Formula	System	Theory	Remark	Ni 2p3/2 core-level binding energy (CLBE, Fermi-level reference, aligned to one measured peak) [eV]
bare Pnma-NiSi(010) (shortest cell edge along b)	surface Ni atom (bonded to H and 3 Si, and to Si of the adsorbate; 0.2 Å above the adsorbate-free surface's top heavy atom) beside intact adsorbed SiH2, coverage 0.89 per nm²	r2SCAN ΔSCF on r2SCAN+rVV10 geometries	its lab check passed, but had no case like this; the thin slab distorts; the surface is metastable, as it has a lower form; its calibration, in a metal, may not carry over; at best metastable, as a reacted form is lower; a bond of the surface opens	852.84